Computed values

Crystal & Symmetry & System & Functional & Remark & Result \\
\hline
amorphous InGaZnO$_{4}$ with a surface OH density of 6.9 nm⁻² & - & Cl atom (in ClHSi; bonded to Si; accepting an H bond from O) of the adsorbed product of the step O-H* + O-SiHCl2* → (O)2SiHCl* + HCl (earlier: SiHCl3 binds at O-H and loses Cl as HCl), adsorbed at an areal density of 0.86/nm² & HSE06 ΔSCF on r2SCAN+rVV10 geometries & not checked against measurements; one small patch, and a learned potential made the glass; the surface is metastable, as it has a lower form; the product may have lower forms & core-level Cl 2p3/2 binding-energy shift (relative to Cl bonded to Si in gaseous SiHCl3) -2.06 eV \\
LaIrIn2 & Cmcm & r2SCAN structure, axes a < c < b & LAK + Boltzmann transport with a constant mean free path & not checked against measurements & transverse orbital magnetoresistance Δρ/ρ (averaged over three axes, with field times mean free path at 100 T nm) 1.5 %; transverse orbital magnetoresistance Δρ/ρ (averaged over three axes, with field times mean free path at 1000 T nm) 40 %; longitudinal orbital magnetoresistance Δρ/ρ (averaged over three axes, with field times mean free path at 100 T nm) 0.57 %; longitudinal orbital magnetoresistance Δρ/ρ (averaged over three axes, with field times mean free path at 1000 T nm) 16 % \\
RhAl & Pm-3m & free-standing 4 nm thick (110) film, 19 atomic layers, 300 K, current along [1-10] & r2SCAN meta-GGA & not checked against measurements & ballistic conductance per width (Fermi level shifted by -0.2 eV) 17.9 G₀/nm; ballistic conductance per width (Fermi level shifted by -0.1 eV) 17.9 G₀/nm; ballistic conductance per width (Fermi level shifted by +0.1 eV) 20.2 G₀/nm; ballistic conductance per width (Fermi level shifted by +0.2 eV) 22.9 G₀/nm \\
tetragonal Pt$_{2}$Si & I4/mmm & substitutional C (C_Si) in the off-centre configuration & GGA-PBEsol & not checked against measurements & formation energy relative to that of C's most stable site (extreme Pt-rich limit, where a native defect costs no energy) 0.00 eV; formation energy relative to that of C's most stable site (extreme Si-rich limit, where a native defect costs no energy) 2.83 eV; formation energy relative to that of C's most stable site (chemical potentials midway between their two extremes) 0.52 eV \\
unsupported (101) slab of rutile TiO$_{2}$ (space group P42/mnm) containing 6 cation layers & - & uncapped, lattice free to relax in plane, pre-relaxation areas & r2SCAN on r2SCAN+rVV10 geometries & not checked against measurements; these methods wrongly put other TiO2 phases below rutile & energy relative to the bulk rutile (P42/mnm) phase 322.1 meV per cation \\
Nd-doped wurtzite GaN with Nd on 25% of cation sites & - & zero stress, one Ga$_{36}$Nd$_{12}$N$_{48}$ special quasirandom structure (SQS) & DFT-LDA & not checked against measurements & longitudinal sound speed along c at open circuit 6.37 km/s \\
neutral K atom interacting with a neutral Sb atom in vacuum & - & head-on impact, CM-frame energies, lowest electronic state obtained & scalar-relativistic CCSD(T) & not checked against measurements & distance of closest approach (at 1 eV) 2.408 Å; distance of closest approach (at 3 eV) 2.150 Å; distance of closest approach (at 10 eV) 1.775 Å; distance of closest approach (at 30 eV) 1.466 Å; distance of closest approach (at 100 eV) 1.142 Å; distance of closest approach (at 300 eV) 0.853 Å \\
α-Al$_{2}$O$_{3}$ & - & Y dopant on an Al site (YAl), spin-1/2 center with charge +1 and roughly C1 symmetry & DD-PBE0 on HSE06 geometries & - & net spin on all the Al atoms -0.02 electrons; net spin on all the O atoms 1.02 electrons; net spin on all the Y atoms 0.01 electrons \\
gas-phase transition state leading from MoCl$_{4}$ and N$_{2}$H$_{4}$ to the oxidative-addition product Mo(NH$_{2}$)$_{2}$Cl$_{4}$ & - & triplet PES, step 2/2 & ωB97X-D3(BJ) & - & magnitude of the imaginary frequency 1016 cm-1; total Hirshfeld charge on the first reactant's atoms -0.21 e; net spin population on the first reactant's atoms 1.45 \\
t-phase Hf$_{0.5}$Zr$_{0.5}$O$_{2}$ (space group P42/nmc) with 6.25 cation% Si & - & epitaxial constraint: polar phase (001), biaxial strain 0%, orientation of lowest energy for this phase, 1 SQS, Hf$_{15}$Zr$_{15}$Si$_{2}$O$_{64}$ & GGA-PBEsol & the same calculation in r2SCAN+rVV10 missed its lab check; the monoclinic phase is strongly distorted; the tetragonal cell is distorted, and is tetragonal only on average & energy relative to the monoclinic film 9.7 meV per formula unit \\
reaction Ni(iPr-dad)* → Ni* + iPr-dad* on Al/Ni-terminated NiAl(110) & - & iPr-dad: 1,4-diisopropyl-1,4-diazabutadiene & optB88-vdW//rev-vdW-DF2 & this method puts whole depositions too far uphill & reaction energy (each species adsorbed separately) 0.27 eV \\
CHCHCCHC* → CCHCCHC* + H* on Ni(111) & - & - & rev-vdW-DF2 & - & C-H distance in the transition state (breaking bond) 1.80 Å; magnitude of the transition state's imaginary frequency (rigid slab) 719 cm-1; net Bader charge on the adsorbate in the transition state -1.10 e; zero-point correction to the forward barrier -0.13 eV \\
α-cristobalite SiO$_{2}$(101) surface with 4.9 single silanol groups/nm² & - & reaction O-Zr(C5H5)(NMe2)2* + NH2 → O-Zr(C5H5)(NMe2)(NMeCH2)* + NH3 (hydrogen abstraction by a radical; following O-H* + ZrCp(NMe2)3 → O-Zr(C5H5)(NMe2)2* + HNMe2; the grafted Zr is bonded to one O of the surface), lateral cell size 1.63 nm² & r2SCAN+rVV10 & not checked against measurements; no other adsorption site was searched & adsorption energy before reaction (negative if bound) -0.21 eV \\
monoclinic HfO$_{2}$ & P2$_{1}$/c & Sr dopant on a Hf site (SrHf), spin magnetic moments of 1 and 0 μB in charge states +1 and 0, respectively, metastable in charge state 0 & DD-r2SCAN & the host also self-traps holes; from an extrapolated curve; such barriers missed their lab check, and real ones can be far lower & classical capture barrier from the configuration-coordinate curves (hole capture at charge 0) 0.01 eV; Marcus capture barrier (hole capture at charge 0) 0.01 eV \\
hydroxylated wurtzite ZnO(0001) (5.6 bridging OH per nm²) with adsorbed PH$_{3}$ & - & molecularly adsorbed at 0.92 per nm² & HSE06-D3//r2SCAN+rVV10 & not checked against measurements; the slab has an unscreened polarization field; a bond of the surface opens & adsorption energy (negative if bound) -0.54 eV \\
Rh_i in amorphous Ru$_{50}$Ti$_{50}$ & - & initially placed in the largest voids and relaxed, averaged over sites & RPBE on r2SCAN geometries & the same calculation in r2SCAN missed its lab check; a learned potential made the glass; single hops understate the barrier to diffusion & barrier of the easiest single hop 1.17 eV \\
gaseous SiMe3(NH2)⁺ & - & doublet, cation of: aminotrimethylsilane & ωB97X-D3(BJ) & - & highest Hirshfeld spin population on one methyl ligand 0.13; Hirshfeld spin population on the amido ligand 0.80 \\
neutral Fe atom interacting with a neutral Pt atom in vacuum & - & different orbitals for different spins, lowest state found & scalar-relativistic r2SCAN & - & net number of unpaired spins (0.3 Å apart) 0.00; net number of unpaired spins (0.35 Å apart) 0.00; net number of unpaired spins (0.4 Å apart) 0.00; net number of unpaired spins (0.45 Å apart) 0.00; net number of unpaired spins (0.5 Å apart) 2; net number of unpaired spins (0.7 Å apart) 2 \\
neutral Kr atom interacting with a neutral Mo atom in vacuum & - & lowest electronic state found, relative to the separated-atom limit & scalar-relativistic CCSD(T) & not checked against measurements & interaction energy (1 Å apart) 196.5 eV; interaction energy (1.1 Å apart) 129.8 eV; interaction energy (1.2 Å apart) 86.15 eV; interaction energy (1.3 Å apart) 58.31 eV; interaction energy (1.4 Å apart) 39.61 eV; interaction energy (1.5 Å apart) 26.91 eV \\
NH$_{2}$/H-terminated AlN(10$\bar{1}$0) (one NH$_{2}$ on each surface Al, one H on each surface N) & - & band of the rock of CH3 bonded to Si (mixed with the rock of NH2 bonded to Al; the 2nd highest in wavenumber of 3 such; 2 modes per cell) at the reacting site after the step N-H* + SiMe3(NMe2) → N-SiMe3* + HNMe2, A$_{cell}$ = 0.9 nm² & r2SCAN+rVV10 & the product may have lower forms & harmonic wavenumber (intensity-weighted mean) 753 cm-1 \\
decomposition of adsorbed SiF to F and Si adatoms over nickel-terminated delta-Ni$_{2}$Si(100) (lattice constants ordered b < a < c) & - & - & r2SCAN+rVV10//rev-vdW-DF2 & not checked against measurements; the surface itself rearranges & reaction energy (each species adsorbed separately) 0.49 eV \\
free-standing (010) slab of monoclinic (P21/c) Hf$_{0.5}$Zr$_{0.5}$O$_{2}$ with 6 cation layers & - & Hf/Zr alternating plane by plane, after adsorption of 1 HF per side per 27 Å² cell & r2SCAN on r2SCAN+rVV10 geometries & not checked against measurements & surface energy (mean of both faces, relative to the crystal and free HF at 0 K) 0.31 J/m²; energy relative to the bulk monoclinic (P21/c) phase and free HF at 0 K 84.7 meV per cation; energy change from the bare film (per HF taken up, negative if favorable) -1.920 eV \\
wurtzite Al$_{0.75}$Sc$_{0.25}$N co-doped with Ca (4.17% of cation sites) and Hf (4.17% of cation sites) & - & zero stress, one Al$_{32}$Sc$_{12}$Hf$_{2}$Ca$_{2}$N$_{48}$ special quasirandom structure (SQS) & DFT-LDA & the same calculation in r2SCAN+rVV10 missed its lab check & optical permittivity perpendicular to c 5.36; optical permittivity along c 5.64 \\
reaction Ru(EtCp)(dmpd)* → Ru(cyclo[C(CHCH3)CHCHCHCH])(dmpd)* + H* on Ru(0001) precovered with 3.8 NH per nm² & - & 1.59 nm² cell, dmpd: 2,4-dimethylpentadienyl & rev-vdW-DF2 & - & C-H distance in the transition state (breaking bond) 1.42 Å; magnitude of the transition state's imaginary frequency (rigid slab) 844 cm-1; net Bader charge on the adsorbate in the transition state -0.17 e; zero-point correction to the forward barrier -0.16 eV \\
monoclinic Ir$_{2}$Lu$_{5}$ & C2/c & r2SCAN-relaxed structure, b < c < a & PBEsol + Boltzmann transport with a constant mean free path & the same calculation in r2SCAN missed its lab check & apparent carrier density from the size of the mean Hall coefficient at 295 K 1.26 ×10²² cm⁻³; Hall mobility at 295 K per nm of mean free path 1.72 cm²/(V s) \\
a-InGaZnO (In:Ga:Zn = 2:1:3) & - & 17 non-hydroxyl O atoms (those within 4 Å of the defect) at an O vacancy holding two H (charge +2; as one H on metal and a hydroxyl; the missing O was bonded to 1 In and 2 Zn; nearest metals Zn at 1.9 Å, In at 2.2 Å, Zn at 2.4 Å, In at 3.1 Å and Zn at 3.6 Å) & r2SCAN meta-GGA & not checked against measurements; a learned potential made the glass; without the cell's charged background, about 0.2 eV higher per unit of positive charge & mean initial-state O 1s binding-energy shift (relative to the same atoms without the defect) 0.29 eV \\
monolayer MoS$_{2}$ with 8.6 S per nm² replaced by Cl & - & removal of one surface atom as MoCl5(g), A = 1.40 nm² per surface cell & rev-vdW-DF2//r2SCAN+rVV10 & not checked against measurements; a rebuilt layer, which a real surface needn't reach; an upper bound & removal energy (at the easiest site found, with any ligands taken from the surface) 8.51 eV \\
surface reaction H$_{2}$O* + F* ⟶ HF* + OH* on the Cu(111) slab & - & - & optB88-vdW//rev-vdW-DF2 & the same calculation in rev-vdW-DF2 missed its lab check; a lower minimum lies just before the saddle; the top lies below the separated reactants or products & activation barrier from the separately adsorbed reactants 0.25 eV \\
ZrN & Fm-3m & Cu migration by the vacancy mechanism, on Zr's site, paired with a vacancy of Zr, rich limits set by the pure elements or spontaneous vacancies, ignoring other compounds & RPBE on r2SCAN geometries & the same calculation in r2SCAN missed its lab check; diffusion in real samples may be far faster & activation energy of diffusion with equilibrium vacancies (Zr-rich) 4.62 eV; activation energy of diffusion with equilibrium vacancies (N-rich) 2.65 eV \\
gas-phase dissociative electron attachment e⁻ + BMeCl → BMe + Cl⁻ & - & - & ωB97M-V//ωB97X-D3(BJ) & not checked against measurements & thermochemical threshold energy at 0 K 0.40 eV \\
ferroelectric LiNbO3 & R3c & As on Nb's site & DD-RSH-CAM & the carriers may be the host's own; a charge may not be stable & transition level above valence band (+4/+2) 2.21 eV; transition level below conduction band (+4/+2) 4.08 eV; transition level above valence band (+2/0) 2.31 eV; transition level below conduction band (+2/0) 3.98 eV \\
t-ZrO$_{2}$ (001) slab in vacuum (P42/nmc, 4 cation layers) & - & top and bottom surfaces each with 2 H$_{2}$O added per 26 Å², Miller indices of the 3.6 × 3.6 × 5.2 Å cell & LDA on r2SCAN+rVV10 geometries & not checked against measurements; the film left that phase as it relaxed, and what it became depends on the search & excess energy per surface area (mean of both faces, relative to the crystal and free H2O at 0 K) -0.684 J/m²; energy relative to the bulk monoclinic (P21/c) phase and free H2O at 0 K -221.2 meV per cation \\